DFT results

| Compound | Space group | Case | Theory | Remark | Result |
|---|---|---|---|---|---|
| Al3Lu | Pm-3m | interstitial O | RPBE + defect scattering theory | not checked against measurements | residual resistivity per atomic percent in the dilute limit 13.9 μΩ cm per at.% |
| amorphous In-Ga oxide (In:Ga = 1:5) | - | O atom (bonded to 1 In and 3 Ga; to 1 In and 2 Ga without the defect; 2.53 Å from the defect) at an O vacancy holding one H (charge -1; as H on metal; the missing O was bonded to 3 Ga; nearest metals Ga at 2.1 Å, Ga at 2.2 Å, Ga at 2.3 Å, Ga at 3.1 Å and Ga at 3.7 Å) | r2SCAN | not checked against measurements; a learned potential made the glass; metals trap two of the electrons, and in HSE06 such forms are almost never as stable as charge +1; includes a lasting rearrangement of the glass; without the cell's charged background, about 0.2 eV higher per unit of positive charge; with the core hole its sign may differ | O 1s binding energy shift in the initial-state approximation, relative to the O mean in the pristine film 0.06 eV; O 1s binding energy shift without final-state effects, relative to the same atom in the absence of the defect 0.38 eV |
| gallium antimonide | - | Cr-for-Ga substitution (Cr_Ga), best-case growth conditions for incorporation, μ_Cr = -0.08 eV and μ_Ga = -0.19 eV with the elemental standard states as zero | r²SCAN+rVV10 with HSE06 band edges | an unsure finite-size correction; not checked against measurements | E_form at the VBM (q = 0) 1.44 eV; E_form at the VBM (q = -1) 1.89 eV; E_form at the VBM (q = -2) 2.79 eV; E_form (E_F at midgap) 1.44 eV |
| silicon (100)-(2×1) with a single hydrogen on each dimer atom | - | etch step (*Si)2(*SiH)SiF + HF(g) + NH3(g) → (*Si)2SiF2 + *SiH2 + NH3(g) (HF breaking the Si-Si dimer bond, with NH3 as the proton's relay), 1.18 nm² surface cell | r²SCAN+rVV10 | this method missed its lab check on barriers; a higher saddle may lie on the way; the saddle covers only a later part of the step; the saddle covers only part of the step | reverse barrier from the adsorbed products 1.21 eV |
| gaseous AsCl2(NEt2) | - | name: dichloro(diethylamino)arsine | B2GP-PLYP-D3(BJ)//ωB97X-D3(BJ) | not checked against measurements | vertical ionization potential 8.88 eV; EA_adiab 1.32 eV; vertical photodetachment energy of the anion 2.96 eV |
| SiO2 on the polar faces of GaN | - | Ga atom (bonded to 3 N at 1.97 to 2.12 Å and 1 Ga at 2.63 Å; 1.8 Å from the defect's centre; 6.2 Å into the GaN from the interface at the Ga face (0001) of GaN) at an N vacancy (charge -1; 5.9 Å into the GaN from the interface at the N face (000-1) of GaN) in a stack | PBEsol ΔSCF on HSE06 geometries | atoms' shifts narrowly missed their lab check; one small model of the interface | ΔBE(Ga 2p) vs. the interior average of defect-free GaN -0.69 eV; initial-state contribution to the Ga 2p core-level shift relative to the mean line position inside defect-free GaN -0.21 eV; screening contribution to the Ga 2p core-level shift, referenced to the average inside the GaN without the defect -0.48 eV |
| the aqueous oxidation of the Si-Si bond of Si(OH)-Si across the dimer of a nine-atom cage cut from Si(100) and capped with H (a cluster model of silicon) by H2O2 | - | 3 further explicit waters, etchant at 1 mol/L, multistep oxidation | r²SCAN-D4/SMD//B3LYP-D4 | this method missed its lab check; the change with temperature is unreliable | decadic logarithm of the Eyring–Polanyi rate per bond in s⁻¹ at 80 °C with etchant at 1 mol dm⁻³ 2.3 |
| aminated monoclinic HfO₂(001), with 3.8 bridging NH₂ and 3.8 bridging OH per nm² | - | etch step *Hf + *NH2 + HF(g) + H2O(g) → *Hf-F + H2O(g) + NH3(g) (HF turning NH2 into NH3, with H2O as the proton's relay), 1.06 nm² surface cell | RPBE//r²SCAN+rVV10 | not checked against measurements; the surface is metastable, as it has a lower form | barrier height measured from the adsorbed state 0.06 eV; transition state energy with respect to the separated reactants -0.16 eV; reverse barrier from the adsorbed products 1.21 eV |
| tetragonal (P42/nmc) phase of Hf₀.₅Zr₀.₅O₂ doped with Al on 6.25% of cation sites, with 1.56% of the O sites vacant for charge compensation | - | in-plane cell vectors of the polar phase's (111) plane scaled by +1% biaxial strain, own orientation of lowest energy, one special quasi-random Hf₁₅Zr₁₅Al₂O₆₃ cell | r²SCAN+rVV10 | the tetragonal cell is distorted, and is tetragonal only on average | mean Z* of Al 3.21 e; mean Z* of Hf 5.18 e; mean Z* of Zr 5.34 e; mean Z* of O -2.61 e |
| gaseous BH2 | - | name: boron dihydride | ωB97M-V//ωB97X-D3(BJ) | - | energy change on structural relaxation of the cation after vertical ionization -0.86 eV |
| CuAu-I AlGaAs₂ | - | Cd-for-Ga substitution (Cd_Ga), chemically ordered alloy, elemental reservoirs (Δμ_i = 0 for all species) | r²SCAN with HSE06 band edges | not checked against measurements | E_form (E_F at midgap) 0.79 eV; lowest-formation-energy charge state at midgap -1 e |
| C_i at the Σ3(111)[11̄0] STGB in bcc Mo | - | uniaxial tensile strain along the GB normal at 0 K with fixed transverse dimensions, one carbon atom per 0.17 nm² of GB, bicrystal of 30 sites, 4.5 Å wide at its narrowest, 14 Å between GBs | r2SCAN | a rearranged structure's, as it gave way in part first, so it may depend much on the loading steps | mean lateral stress (at the highest normal stress, tension positive) 24.4 GPa; shear stress on the boundary plane (at the highest normal stress) 0.0 GPa |